HSE06-D3(BJ)//r2SCAN+rVV10 gives the etch step (*O)3Si(OH) + HF(g) + NH3(g) → (*O)3SiF + H2O(g) + NH3(g) (HF replacing OH, with NH3 as the proton's relay) on amorphous SiO2 bearing 2.1 trimethylsiloxy groups and 2.1 OH groups per nm² (reaction site: Si, initial bonds to O: 1.60, 1.61, 1.62 and 1.65 Å, bond broken: 1.62 Å, cell area: 1.45 nm²) (remark: one patch of a glass that a learned potential made; one site of one small amorphous model) a theoretical energy gap Eg of the thin slab with its surface states prior to the reaction of 6.50 eV, a vacuum-aligned HOMO level of the starting slab of -7.68 eV, a lowest unoccupied level of the slab relative to the vacuum level before reaction of -1.18 eV, a theoretical E_LUMO − E_HOMO of the reacted thin slab (surface states counted, any gas product removed) of 6.45 eV, an E_HOMO − E_vac of the slab (after the step, any gaseous product desorbed) of -7.50 eV and a lowest unoccupied eigenvalue of the reacted slab, referenced to the vacuum level, with no gas-phase products present of -1.04 eV.
HSE06-D3(BJ)//r2SCAN+rVV10 gives the etch step (*Si)2(*SiH)Si• + CF3I(g) → (*Si)2(*SiH)SiI + CF3(g) (the dangling bond taking I from CF3I) on dimerized Si(100)-(2×1) with one terminal Si-H bond per dimer atom (simulation cell of 1.18 nm²) (remark: for a side route, as the step probably has no barrier; its k-points omit Γ, so the gap may be too wide) a theoretical electronic band gap of the thin slab in the transition structure, with surface states included of 1.01 eV.
r2SCAN+rVV10 predicts that the reaction N-H* + SiH2(NMe2)2 → N-SiH2(NMe2)* + HNMe2 (first ligand exchange) on β-Si3N4(0001) surface with 6.0 NH2/nm² and 6.0 NH/nm² (in-plane supercell area of 1.50 nm²) has a theoretical initial band gap Eg of the thin slab with its surface states of 3.70 eV, a theoretical thin-slab band gap with surface states for the activated complex of 3.86 eV and a theoretical thin-slab band gap with surface states for the product surface after any gaseous product has desorbed of 3.81 eV.
HSE06-D3(BJ)//r2SCAN+rVV10 gives the etch step (*Ge)(*GeH)2Ge• + CH2F2(g) → (*Ge)(*GeH)2GeF + CH2F(g) (the dangling bond taking F from CH2F2) on Ge(110) with a monolayer of H (one on each outermost Ge atom) (simulation cell of 1.36 nm²) (remark: its k-points omit Γ, so the gap may be too wide) a theoretical energy gap Eg of the thin slab with its surface states prior to the reaction of 1.14 eV, a vacuum-aligned HOMO level of the starting slab of -5.04 eV, a lowest unoccupied level of the slab relative to the vacuum level before reaction of -3.90 eV, a theoretical electronic band gap of the thin slab in the transition structure, with surface states included of 1.13 eV, a theoretical E_LUMO − E_HOMO of the reacted thin slab (surface states counted, any gas product removed) of 2.48 eV and an E_HOMO − E_vac of the slab (after the step, any gaseous product desorbed) of -5.35 eV.
r2SCAN+rVV10 gives the reaction SiH2Cl2(g) → SiH2Cl* + Cl* (dissociative adsorption; SiH2Cl goes to the N atom and Cl to the Al atom) at two bonded surface atoms (bare Al and bare N) on pristine (10-10) facet of AlN (in-plane supercell area of 1.23 nm²) (remark: its k-points omit Γ, so the gap may be too wide; the path is probably at a poor site) a theoretical gap between the highest occupied and lowest unoccupied levels of the thin slab bearing the adsorbed products (surface states included) of 3.23 eV.